Computed values

We ran HSE06 hybrid DFT on 15R-silicon carbide (-0.8% uniaxial strain along [1-100]) and found that its calculated band-gap energy is 2.78 eV. As measured, unstrained SiC (15R, R3m) has a band gap of 2.9 eV (300 K). When NbCu [P4/nmm] is calculated with DFT (PBEsol), the formation energy from the elements is 0.16 eV per atom. We ran MACE-MPA-0 (machine-learned potential) on As2Pd4Sb2Zr3 [I-42m] (remark: without LO-TO splitting) and found that its ω_max(Γ) is 191 1/cm. When lanthanum diphosphide (LaP2) [Fm-3m] is calculated with DFT (PBEsol) (remark: doubtful: the cell is unstable against strain in DFT), the C11 is -20.45 GPa, the C12 is 100.3 GPa and the C44 is 23.23 GPa.